Si, interstitial nitrogen next to arsenic at a substitutional site, charge 0, Cs symmetry, local vibrational mode: the highest of 3
functional: PBEsol at r2SCAN's lattice
harmonic frequency calculated in the 64-atom host supercell with one k-point: 976 1/cm

α-Al$_2$O$_3$(0001) (hydroxylated, bridging OH: 15.3 nm⁻²), band of the O-H stretch of OH bonded to two Al (the higher in wavenumber of 2 such; 3 modes per cell) at the reacting site before the step O-H* + SiMe2(NMe2)2 → O-SiMe2(NMe2)* + HNMe2, 1.4 nm² surface cell
functional: rev-vdW-DF2
remark: such values missed their lab check in r2SCAN+rVV10
harmonic vibrational frequency (intensity-weighted average): 3732 1/cm

β-Si$_3$N$_4$ (space group P6$_3$/m, no. 176), substitutional titanium impurity at the silicon site next to a substitutional magnesium impurity at the silicon site, charge -2, C1 symmetry, local vibrational mode: the 3rd highest of 4, mostly of atoms other than the defect's Mg
functional: DFT (r2SCAN)
remark: may lie within the host's longitudinal optical band
harmonic vibrational frequency: 1145 1/cm

amorphous SiO2 with 4.1 OH per nm², band of the N-C stretch of CH3 bonded to N (mixed with the C-C stretch of CH3 bonded to C; the 3rd highest in wavenumber of 3 such; 2 modes per cell) at the reacting site after the step O-H* + Hf(NEtMe)4 → O-Hf(NEtMe)3* + HNEtMe, 1.5 nm² cell
functional: r2SCAN+rVV10
remark: such values missed their lab check in r2SCAN+rVV10; one small patch, and a learned potential made the glass; the product may have lower forms
harmonic vibrational frequency (intensity-weighted average): 1009 1/cm

monoclinic HfO2 (space group P21/c), C on O's site next to Zr on Hf's site, charge +3, at a 3-fold site of O, C1 symmetry, local vibrational mode: the highest of 2
functional: PBEsol at r2SCAN's lattice
remark: its lab check passed, but had no case like this
harmonic vibrational frequency: 1028 1/cm

gaseous CClI2⁺, singlet, cation of: chlorodiiodomethyl radical
functional: ωB97X-D3(BJ)
ω_1 (harmonic, 6 modes in ascending order): 138 1/cm
ω_2 (harmonic, 6 modes in ascending order): 206 1/cm
ω_3 (harmonic, 6 modes in ascending order): 339 1/cm
ω_4 (harmonic, 6 modes in ascending order): 409 1/cm
ω_5 (harmonic, 6 modes in ascending order): 845 1/cm
ω_6 (harmonic, 6 modes in ascending order): 987 1/cm

4H-SiC, interstitial carbon next to interstitial carbon, 4H polytype, charge 0, Cs symmetry, local vibrational mode: the 5th highest of 7
functional: DFT (r2SCAN)
remark: may lie within the host's longitudinal optical band
harmonic vibrational frequency: 974 1/cm
harmonic frequency with both ¹²C atoms of the defect replaced by ¹³C: 970 1/cm

cubic In$_2$O$_3$, substitutional nitrogen impurity at the oxygen site, charge +2, C1 symmetry, local vibrational mode: the only one, mainly a stretch of O-N
functional: PBEsol at r2SCAN's lattice
remark: its lab check passed, but had no case like this
harmonic vibrational frequency: 966 1/cm

GaN, gallium vacancy next to a substitutional boron impurity at the gallium site, charge -3, C1 symmetry, local vibrational mode: the 2nd highest of 6 found about its light atoms, in a phonon gap
functional: PBEsol at r2SCAN's lattice
remark: its lab check passed, but had no case like this; the defect has a further local mode, which wasn't calculated; further local modes may be missing
harmonic vibrational frequency: 481 1/cm

hydroxylated MgO(111), with 13.1 bridging OH per nm², band of the antisymmetric Mo-O stretch of O bonded to Mo (one mode per cell) at the reacting site after the step O-H* + MoO2Cl2 → O-MoO2Cl* + HCl, 0.9 nm² surface cell
functional: r2SCAN+rVV10
remark: such values missed their lab check in r2SCAN+rVV10; the product may have lower forms
harmonic frequency: 951 1/cm
harmonic frequency with H replaced by D: 946 1/cm